Simulation summary

formula  symmetry  system  theory  remark  result
BaO3Sr2  Immm, orthorhombic  -  DFT-HSE06  -  calculated E_g (direct) 3.942 eV
Mg3Mn3Se4Te2  P3m1, trigonal  biaxial ε_∥ = +1%, (0001) plane  DFT-r2SCAN  not the ground state  V/N 28.5 Å3/atom
La3YS6  P3m1  -  DFT-PBEsol  -  low-frequency dielectric constant 19.5
BeCdHgS3  Imm2, orthorhombic  -  DFT-PBEsol  -  hole effective mass (harmonic mean over directions) 0.288 m_0; Voigt–Reuss–Hill shear modulus 23.78 GPa; Young's modulus (Voigt–Reuss–Hill average) 64.10 GPa; polycrystalline Poisson's ratio ν (Hill average) 0.348; isotropic aggregate V_P 4.285 km s⁻¹
GaHNaP  P3m1, trigonal  -  DFT-PBEsol  -  V/N 17.1 Å3/atom
FN3Sr  P21/m, monoclinic  -  vdW-DF-cx  -  V/N 13.8 Å3/atom
CaMgSn2O6  Imm2  -  DFT-r2SCAN  -  a 5.653 angstrom; unit-cell parameter b 7.817 angstrom; lattice constant c 5.399 angstrom; mass density 5.537 g/cm³; average nearest-neighbor distance 2.071 angstrom
Nb3TaTi2  P3m1, trigonal  -  DFT-PBEsol  -  bulk resistivity at room temperature 58.3 micro-ohm cm
InLaTe2  R3m, rhombohedral  under uniaxial strain of -1% in the [11-20] direction  vdW-DF  -  calculated band gap 1.02 eV
NbRh2Hg  I4/mmm  +2% biaxial strain in the (001) plane, other dimensions held  BEEF-vdW  -  calculated band gap 0.00 eV
GaInO3 II  -  uniaxially strained by -2.25% along [11-20], zero transverse strain  DFT-r2SCAN  -  average nearest-neighbor distance 1.971 angstrom; shortest In–neighbor distance in the first coordination shell 2.166 angstrom; distance from indium to the furthest atom in its first coordination sphere 2.183 angstrom
Ni2P2Zr  I4/mmm, tetragonal  biaxial ε_∥ = +0.5%, (100) plane  PBEsol+DMFT  -  largest local d moment surviving at long times in the paramagnet 0.011 Bohr magnetons; max. d-shell μ_inst 0.953 Bohr magnetons; quasi-particle mass in units of the bare band mass 1.078